DFT results

CaYPdAu (#38) by DFT (r2SCAN) → Bader partial charge averaged over Ca sites 1.38 e, Bader partial charge averaged over Y sites 1.68 e, Bader partial charge averaged over Pd sites -1.50 e, Bader partial charge averaged over Au sites -1.55 e
Sc4Ru2RhSn (#166), Mössbauer signal from 119Sn nuclei by DFT (r2SCAN) → chemical isomer shift of tin relative to SnO2 or CaSnO3 1.69 mm/s, tin quadrupole splitting Δ 0.03 mm/s, tin electric field gradient (V_zz) -0.33 ×10²¹ V/m², EFG asymmetry (Sn) 0.00
Ti3S (#63) by DFT (r2SCAN) → theoretical band gap 0.0 eV; vs measured: Ti3S (phase not stated): band gap 0 eV (metallic, no gap)
D019 YMg3 by DFT (r2SCAN) → perceptual lightness L* 84, CIELAB a* 1, CIELAB b* 8, CIELAB chroma 8
Mg2PdPt6 (#136) by DFT (r2SCAN) → average interband ε₂ between 800 and 2500 nm 60
Y6AgIn (#139) by DFT (r2SCAN) → Bader partial charge averaged over Ag sites -1.57 e, Bader partial charge averaged over In sites -1.94 e
Ba3Mn2ZrO9 (#194) by r²SCAN+U → valence-band separation E_v1 − E_v2 within the VBM spin channel 0.00 eV
Ruddlesden–Popper La2Ag2Ti3O10 by DFT (r2SCAN) → Bader partial charge averaged over Ag sites 0.69 e, Bader partial charge averaged over La sites 2.17 e, Bader partial charge averaged over Ti sites 2.31 e, Bader partial charge averaged over O sites -1.26 e
CaRhPt (Imma) by DFT (r2SCAN) (remark: metallic, and in good metals electrons carry most of the heat) → K/G 2.08, v_l 4.80 km s⁻¹, transverse acoustic velocity 2.60 km s⁻¹, average sound velocity 2.90 km s⁻¹, θ_D 329 K, minimum lattice thermal conductivity 0.81 W m-1 K-1
Ca2InMoO6 (C2/m) by r²SCAN+U → effective electron mass along c* 0.98 m_e, electron mass parallel to the b-axis 1.1 m_e, electron effective mass along a 1.2 m_e
LaZn2PN4 (#121) by DFT (r2SCAN) → m_h* (ab plane) 0.93 m_e, hole effective mass along [001] 0.83 m_e
KTlTcBr6 (#163) by r²SCAN+rVV10 → mean Bader atomic volume of potassium 22.4 Å^3, mean Bader atomic volume of thallium 33.3 Å^3, mean Bader atomic volume of technetium 13.9 Å^3, mean Bader atomic volume of bromine 38.8 Å^3